compound; symmetry; system; method; remark; result; measured
In5AlSb6; Pmm2; -; PET-OMAD-S (machine-learned potential); -; K0 42 GPa; -
In2Ga2AsSb3; P3m1; -; DFT-r2SCAN; -; lowest Γ-point phonon frequency excluding acoustic modes (imaginary reported as negative) 29.55 1/cm; -
Pd9Cd2In; P-3m1; -; DFT-PBEsol; -; "longitudinal sound speed in the polycrystalline material 4.379 km/s; vt (polycrystal) 1.841 km/s; θD from elastic constants 248.5 K"; -
CaYCu2Ga4; Amm2; -; DFT-PBEsol; -; "average DOS within approximately ±0.2 eV of the Fermi level 0.293 states/eV per atom; Voigt–Reuss–Hill shear modulus 51.80 GPa; Hill-averaged Young's modulus 128.6 GPa; Poisson's ratio (Hill) 0.242; longitudinal sound speed in the polycrystalline material 4.868 km/s; vt (polycrystal) 2.841 km/s"; -
BaCa3MgTe5; Cm; -; PET-OMAD-S+D3(BJ) (machine-learned potential); -; heat of formation -1.50 eV atom⁻¹; -
BaIrNiZn; R3m; -; DFT-r2SCAN; -; atomic volume 21.8 Å^3/atom; -
H3OBr; R3m; -; rVV10; doubtful: it relaxed to a cell whose proportions differ from the given one's by over 8%; lowest Γ-point phonon frequency excluding acoustic modes (imaginary reported as negative) 155.8 1/cm; -
L12 FePt3; -; uniaxial strain ε = +3% along [110]; DFT-PBEsol; not the ground state; lowest Γ-point phonon frequency excluding acoustic modes (imaginary reported as negative) 91.27 1/cm; -
anti-CdI2-type Ti2O; -; +2% uniaxial deformation along [1-100], cell otherwise fixed; PBEsol+DMFT; -; "largest persistent d-electron local moment in the paramagnet 0.084 μB; largest equal-time local magnetic moment of any d shell 1.578 μB; quasiparticle mass enhancement 1/Z 1.228"; -
Nd3BaN; Pm-3m; -; AM05+U+SOC; -; net magnetization 1.92 μB per atom; -
Rb2YScS4; P-3m1; -; optB86b-vdW; -; calculated VBM–CBM gap 1.95 eV; -
Mn2RuC6As6; P-31m; -; DFT-r2SCAN; without LO-TO splitting; top zone-centre optical mode 1131 1/cm; -
ZrTi5N6; P-3m1; -; WC; -; average DOS within approximately ±0.4 eV of the Fermi level 0.399 states/eV per atom; -
fcc Pd; -; -; DFT-r2SCAN; -; "λ 0.384; electron mean free path at 300 K 7.744 nm"; -
Cd4SnS5; I4/mmm; at 0.5 GPa; DFT-HSE06; -; average DOS within approximately ±0.2 eV of the Fermi level 0.063 states/eV per atom; -
In4BiSb3; I4mm; -; DFT-PBEsol; doubtful: it relaxed to a cell whose proportions differ from the given one's by over 8%; average DOS within approximately ±0.2 eV of the Fermi level 0.286 states/eV per atom; -
Pd2InGa; P4/mmm; -; DFT-PBEsol; without LO-TO splitting; top zone-centre optical mode 179 1/cm; -
Sc4Au6CuPd; I4mm; -; SevenNet-0 (machine-learned potential); -; heat of formation -0.78 eV atom⁻¹; -
NaCl-type GaN; -; uniaxial strain ε = +1% along [001]; r2SCAN0; -; calculated minimum direct energy gap 5.058 eV; unstrained GaN (wurtzite, P63mc): band gap 3.42 eV
InAlN2; R-3m; -; PBEsol on HSE06 bands+SOC; -; "μn (directional avg., T = 300 K) 1120 cm²/(V s); μe,ab (300 K) 1072 cm²/(V s); μn (∥ c, T = 300 K) 1218 cm²/(V s); 300 K hole mobility μp, avg. over crystal directions 73.81 cm²/(V s); μh (⊥ c, 300 K) 52.24 cm²/(V s); hole mobility parallel to c at T = 300 K 117.0 cm²/(V s)"; -
RhCuAg3; Cm; -; DFT-PBEsol; -; heat of formation 0.18 eV atom⁻¹; -
CoNiGeSi3; R3m; +1.6% uniaxial deformation along [0001], cell otherwise fixed; SevenNet-l3i5 (machine-learned potential); -; "energy relative to the unstrained structure 2.057 meV per atom; tension-positive uniaxial stress 2.953 GPa"; -
zinc-blende ZnTe; -; uniaxial strain ε = +1.5% along [111]; DFT-PBEsol; -; "energy relative to the unstrained structure 1.551 meV per atom; tension-positive uniaxial stress 1.192 GPa"; -
PdPtF6; R-3; -; DFT-PBEsol; -; average DOS within approximately ±0.2 eV of the Fermi level 1.166 states/eV per atom; -